Mg2TeS in I-42d by r²SCAN -> binding energy E_b of the Frohlich hole polaron 109 meV, electron polaron binding energy (Fröhlich model) 30 meV
Mg2ZnN2 (magnesium zinc nitride) in I4/mmm by r2SCAN with spin–orbit coupling (remark: The undoped crystal's own electrons and holes change the coefficient by 10 μV/K or more up to 10¹⁸ per cm³ at 600 K and up to 10¹⁹ at 900 K, and the second set's often at heavier doping and lower temperature too. Those values, of which some even have their sign reversed, hang on the gap, and on giving electrons and holes the same relaxation time. r2SCAN usually makes a gap too narrow. HSE06 gives these bands a gap of 1.33 eV) -> a-axis Seebeck coefficient α_a (undoped, T = 600 K) -153 μV/K, a-axis Seebeck coefficient α_a (undoped, T = 900 K) -95 μV/K, intrinsic Seebeck coefficient along the c axis at 600 K -364 μV/K, intrinsic Seebeck coefficient along the c axis at 900 K -246 μV/K